Calculated properties

vanadium interstitial in amorphous Ru46W28N26, relaxed from the largest voids, mean over sites; r²SCAN (remark: a learned potential made the glass); net Bader charge on V in the relaxed resting position 1.38 e; V Bader volume at the local minimum 8.9 Å^3; V magmom, relaxed site 0.2 Bohr magnetons; equilibrium distance between V and the closest atom 1.95 angstrom
single V atom on freestanding GaS monolayer with one S vacancy in the top S layer, where it lands from below; r2SCAN+rVV10; V Bader charge 1.24 e; Hirshfeld spin moment of V 2.75 Bohr magnetons; net spin magnetization 3 Bohr magnetons; shortest V–S distance d_min 2.35 angstrom; shortest V–Ga distance d_min 2.75 angstrom
titanium silicon carbide (Ti3SiC2) (space group P63/mmc), vanadium dopant on a Ti site, the lowest of the inequivalent sites; r²SCAN; net Bader charge of vanadium 1.33 e; local magnetic moment on V 0 Bohr magnetons; Ω_rel -3.8 Å^3; closest V-C contact 2.02 angstrom
AlIr (space group Pm-3m), vanadium diffusion via vacancies, on Ir's site, paired with a vacancy of Ir; r²SCAN; Bader charge on V in the most stable configuration 0.51 e; magnetic moment of the vanadium atom in the minimum-energy configuration 2.23 Bohr magnetons; relaxation volume in the lowest-energy state -4.0 Å^3; closest V-Al contact in the lowest-energy structure 2.61 angstrom; closest V-Ir contact in the lowest-energy structure 2.97 angstrom
ruthenium monosilicide (RuSi) (space group Pm-3m), vanadium diffusion via vacancies, on Si's site, paired with a vacancy of Si; r²SCAN; Bader charge on V in the most stable configuration 1.24 e; magnetic moment of the vanadium atom in the minimum-energy configuration 0 Bohr magnetons; relaxation volume in the lowest-energy state -4.2 Å^3; closest V-Ru contact in the lowest-energy structure 2.52 angstrom; closest V-Si contact in the lowest-energy structure 2.88 angstrom